First-principles data

When GaPO4 (space group I-4) is calculated with PBE, the CBM effective mass is 0.58 m0.

We ran GFN1-xTB (tight binding) on SnSi5C6 (space group P3m1) and found that its CBM effective mass is 0.74 m0.